At the DFT (PBE) level, the Mg-Y-Au-Cd compound MgYAuCd (F-43m) shows a mass density of 8.007 g/cm³, a mean distance to the closest neighbouring atom of 3.053 Å, a lattice constant a of 7.051 Å and a ⟨d⟩ from the Cd site to its 8 NNs of 3.053 Å.
At the PBE+D3(BJ) level, Mg4H2O5 (P-3m1) (+1% [1-100] uniaxial strain) shows an average volume per atom of 8.7 Å^3/atom.
According to HSEsol, ScGe2SbSe5 (P3m1) has a calculated smallest direct gap of 0.954 eV.
According to GW (G0W0@PBE), LiBiBr4 (C2/m) has a calculated smallest direct gap of 3.920 eV.
According to DFT (PBEsol), cadmium mercury sulfide (CdHg2S3) (Cm) (under biaxial strain of -1% in the (100) plane) has a lattice constant a of 7.246 Å, a lattice parameter b of 12.33 Å, a c of 7.115 Å, a mass density of 6.745 g/cm³, a mean distance to the closest neighbouring atom of 2.526 Å and a shortest S–X distance (X in the first shell) of 2.520 Å.
At the PET-OMat-S (machine-learned potential) level, PbSi7C5Ge3 (Pm) (remark: doubtful: the cell isn't fully relaxed; without LO-TO splitting) shows a top zone-centre optical mode of 818 1/cm.
At the DFT (PBE) level, Ba3HfZrSnO9 (Amm2) shows an average volume per atom of 14.9 Å^3/atom.
According to DFT (PBE), ruthenium molybdenum nitride (RuMoN2) (P4/mmm) has a density of electronic states g(E) within roughly 0.2 eV on either side of the Fermi level of 0.870 states/eV per atom and a mean carrier speed at the Fermi energy of 3.275 10⁵ m/s.
At the HSE06 hybrid DFT level, a sheet of Bi2Te3 shows an electron affinity (EA) of 4.29 eV.
At the DFT (PBE) level, vanadium molybdenum selenide (VMoSe5) (Pm) (2.5 GPa) (remark: doubtful: the cells may differ in a second way, such as a distortion that only some of them made, so their differences needn't come from the stated change) shows an average volume per atom of 22.5 Å^3/atom.
According to DFT (PBE), InGaPAs (Cm) (under biaxial strain of -0.75% in the (001) plane) has a distance from As to its farthest first-shell neighbor of 2.643 Å and a strain component in the direction normal to (001) of 0.576 %.
Experiment gives unstrained TiSi (Pnma) a band gap of 0 eV (metallic, no gap). According to r2SCAN meta-GGA, FeB-type TiSi (Pnma) (-0.5% [010] uniaxial strain) has a calculated energy band gap of 0.00 eV.
At the PBE0 level, scandium titanium oxide (Sc2Ti2O7) (C2/m) (under biaxial strain of +1.5% in the (010) plane) shows a calculated energy band gap of 6.13 eV.
According to DFT (PBE), sodium mercury iodide (Na2HgI4) (I-4) has an electron effective mass of 0.53 m_0.
According to r2SCAN meta-GGA, aluminum ruthenium iron oxide (Al2RuFeO6) (C2/m) has a density of electronic states g(E) within roughly 0.2 eV on either side of the Fermi level of 0.352 states/eV per atom, a spin polarisation in the vicinity of the Fermi level of -37.13 % and a largest on-site spin moment of 3.746 μ_B.
At the DFT (PBEsol) level, Pb6SiO8 (P63mc) (cell parameters taken from Sn6SiO8) shows a calculated energy band gap of 1.95 eV.
According to DFT (PBE), GaAlO3 (Pm-3m) has an average volume per atom of 9.9 Å^3/atom.
According to PET-MAD-S 1.6 (machine-learned potential), Ge2Si (I4/mmm) has a ΔE relative to Pm of 614.8 meV atom⁻¹.
According to rVV10, a sheet of Zr2S3Se has a formation energy per atom of -1.50 eV per atom.
According to PET-OMAD-S+D3(BJ) (machine-learned potential), 24R-SiC (R3m) (+2.4% uniaxial strain along [1-100], other dimensions held) has an energy relative to the unstrained structure of 8.628 meV atom⁻¹ and a uniaxial tensile stress (negative in compression) of 11.08 GPa.
At the HSE06@PBE level, ordered Hf0.75Zr0.25S2 (C2/m) (+2% [001] uniaxial strain) shows a calculated smallest direct gap of 1.789 eV.
According to DFT (PBEsol), ordered Ge0.5Si0.5O2 (P2) has a formation energy per atom of -2.19 eV per atom.
At the SCAN level, titanium vanadium nitride (Ti4VN5) (R-3m) shows a calculated energy band gap of 0.00 eV.
According to r2SCAN meta-GGA, tin carbide (SnC) (Pmma) has a mass density of 6.010 g/cm³, a mean distance to the closest neighbouring atom of 2.042 Å, a lattice constant a of 3.129 Å, a lattice parameter b of 3.508 Å, a c of 13.16 Å and an avg. 1NN shell distance (Sn site) of 2.181 Å.